| crystal | case | method | remark | adsorption energy, defined as E(adsorbate/surface) − E(surface) − E(free adsorbate) [eV] |
|---|---|---|---|---|
| acetylacetone (enol) adsorbed on amorphous Si3N4 with 4.3 NH2 and 4.3 NH per nm² | coverage 0.86 × 10¹⁴ cm⁻², molecular state | ωB97M-V//r²SCAN+rVV10 | not checked against measurements; one small patch, and a learned potential made the glass; the surface is metastable, as it has a lower form | -0.75 |